1. wurtzite GaN in P63mc, Sb on N's site, charge +1, spin 1/2, about C1 symmetry, nucleus: Ga with 4 N at 1.92 to 1.95 Å, 4.98 Å from the atom with the most spin: HSE06 (remark: the isotropic part lacks core polarization) principal value of A(⁶⁹Ga) closest to zero 12.6 MHz, ⁶⁹Ga principal hyperfine coupling constant (second largest in magnitude) 13.1 MHz, largest-magnitude principal value of the ⁶⁹Ga hyperfine tensor 23.3 MHz
2. arsenic–osmium neutral-atom pair in isolation, lowest state found, referenced to the free atoms: scalar-relativistic r2SCAN (remark: not checked against measurements) potential energy of interaction with the atoms 0.35 Å apart 8610.2 eV, potential energy of interaction with the atoms 0.4 Å apart 5875.2 eV, potential energy of interaction with the atoms 0.45 Å apart 4141.4 eV, potential energy of interaction with the atoms 0.5 Å apart 2970.6 eV, potential energy of interaction with the atoms 0.6 Å apart 1551.4 eV, potential energy of interaction with the atoms 0.7 Å apart 858.0 eV
3. normal-density amorphous SiO2 generated by bond switching, one H2O molecule, transition state with closest guest–host pair H···O at 1.60 Å, in one cell's bottleneck, bounded by a ring of 8 Si plus 8 O and centred 1.98 Å from the nearest atom of the glass without the guest: r2SCAN+rVV10 (remark: the glass is a bond-switching model) net molecular charge (Bader) -0.03 e, maximum intramolecular bond length d_max 0.969 angstrom, greatest distance moved by any atom of the glass 0.57 angstrom, energy cost of deforming the glass 0.73 eV
4. monoclinic ZrO2 in P21/c, In on Zr's site, net spin 1 μB at charge 0 and 0 μB at charge -1: DD-r2SCAN (remark: the same atoms are lower as another defect; the host also self-traps holes; from an extrapolated curve; such barriers missed their lab check, and real ones can be far lower) ΔE_b for hole capture, q = -1 (classical, from potential energy curves along the configuration coordinate) 0.00 eV, hole capture barrier from Marcus theory (initial charge state -1) 0.02 eV
5. Ru in Fm-3m, Ru-site Rh at the (111) ISF, ΔE = E(site) − E(bulk site): r2SCAN (VASP) (remark: not checked against measurements) site energy at 1.1 Å from the fault center (hexagonal stacking) 0.214 eV, relative energy of the site with local cubic stacking at a distance of 3.2 Å from the middle of the fault 0.045 eV, relative energy of the site with local cubic stacking at a distance of 5.4 Å from the middle of the fault -0.019 eV, relative energy of the site with local cubic stacking at a distance of 9.8 Å from the middle of the fault -0.006 eV
6. gas-phase reaction Ru(C2H5)Cp(CO) + Si(OOH)(OSiH3)3 → RuH(OOSi(OSiH3)3)(C2H5)Cp(CO), second reactant: a molecular model of a hydroperoxide; surface modeled: silica: PW6B95-D3(BJ)//ωB97X-D3(BJ) (remark: not checked against measurements; a species has a lower, rearranged form) reaction enthalpy ΔH_r (298 K) -0.5 kJ/mol
7. the transition state of the gas-phase silylation HfF4 + SiH2Cl2 → Hf(SiHCl2)F3 + HF, singlet path: ωB97X-D3(BJ) interatomic distance R(Hf-F) of the cleaving bond 2.25 angstrom, Hf–F Mayer BO (bond being broken) 0.34, interatomic distance R(H-Si) of the cleaving bond 2.00 angstrom, H–Si Mayer BO (bond being broken) 0.29, d(Hf–Si) of the forming bond 2.87 angstrom, Mayer bond order of the developing hafnium–silicon bond 0.40
8. hydrolytic Si–N scission mediated by aqueous H3PO4 in a Si(OH)3-NH2 cluster representing silicon nitride, explicit solvation by 3 further H2O, 1 mol dm⁻³ etchant, by an associative mechanism: LC-ωPBE-D3(BJ)/SMD//B3LYP-D4 (remark: this method missed its lab check; ωB97M-V's Si-N barriers are far below those from measured etch rates) Gibbs free energy of activation ΔG‡ at 25 °C for the greatest climb from the reactants or any previously reached minimum (whether or not on the path) 52.7 kJ/mol, base-10 logarithm of the per-bond Eyring rate in s⁻¹ at 25 °C and an etchant concentration of 1 mol L⁻¹ 3.6